1. Al1 B1 N2, slab model of the (11-20) surface, thickness ≈ 7 Å, indexed as {110} in the underlying cubic cell, Sc substituted for the outermost Al: DFT (PBEsol) mean distance to the nearest neighbour 1.614 Å, height between the outermost atoms 6.466 Å, distance from a replaced site to the nearest atom of the rest of the film 1.989 Å
2. In2PAs (P213), Te substituting for P, 12.5% Te: DFT (PBE) lattice constant a 7.489 Å, mean distance from the doped site to its 4 nearest neighbours 2.970 Å, change in volume per atom 2.862 %
3. FeB-type HfSi (Pnma), (100) surface, 6.8 Å film: r2SCAN meta-GGA work function 2.8 eV
4. Al1 Co1, slab model of the (001) surface, ca. 12 Å thick, in the ordered crystal's own setting, outermost Al sites occupied by Ag: optB86b-vdW magnetic moment 0.3 μB per atom